perovskite BaTiO3 with 2 Er for Ti and 1 O vacancy in 8 formula units (lowest arrangement found, stress-free, space group P1, pseudocubic axes a ≤ b ≤ c) was studied in DFT (PBEsol) (remark: the same calculation in r2SCAN+rVV10 missed its lab check), where its soft phonon frequency for polarization along a equals 160 1/cm, its frequency of the soft mode polarized along b equals 160 1/cm, its ω_soft (E ∥ c) equals 158 1/cm, its a-axis soft-mode contribution normalized to the a-axis ionic dielectric constant equals 0.24, its soft-mode share of the b-axis lattice permittivity equals 0.22 and its soft-mode dielectric strength normalised to the sum over all polar phonons (E ∥ c) equals 0.11. Within DFT (PBEsol), the band of the C-C stretch of CH bonded to two C (mixed with the bend of CH bonded to two C; the 2nd highest in wavenumber of 3 such; one mode per cell) at the reacting site after the step Si-H* + CoCp2 → Si-C5H5* + CoH(C5H5) on Si(100)-(2×1)-H phase with all dimers doubly occupied as H–Si–Si–H (1.2 nm² supercell) (remark: the product may have lower forms) is found to have an average bond length for the stretching mode of 1.375 Å. Within r²SCAN + T-matrix and Boltzmann transport, selenium vacancies in ZnSe (q = +2, without phonon-carrier scattering) (remark: this method missed its lab check on dopants that give free carriers; the defect's scattering is probably a little low; a lower structure may have been missed; this charge state may not be the stable one) is found to have a kL (300 K, defect conc. 1e17 cm⁻³) of 18.2 W/m-K, a phononic thermal conductivity at 300 K with 1 × 10¹⁸ defects per cubic centimeter of 17.9 W/m-K, a lattice thermal conductivity κl (300 K, 1e19 defects/cm³) of 16.0 W/m-K, a lattice contribution to the thermal conductivity at 300 K with 1 × 10²⁰ defects per cm³ of 9.37 W/m-K and a lattice thermal conductivity at 300 K for a defect concentration of 1 × 10²¹ cm⁻³ of 3.64 W/m-K. Within HSE06 ΔSCF on r²SCAN+rVV10 geometries, an O atom (bonded to C, and to 2 La of the surface) of intact adsorbed acetic acid on hexagonal La₂O₃(0001) hydroxylated to 10.0 OH groups/nm² (adsorbate coverage of 0.83 per nm²) (remark: its lab check passed, but had no case like this; one of several forms of this termination; the surface is metastable, as it has a lower form; at best metastable, as a reacted form is lower; a bond of the surface opens; a little less sure, as it converged slowly) is found to have an EB(O 1s) (adsorbate-free surface E_vac = 0, calibrated to one experimental line) of 534.22 eV.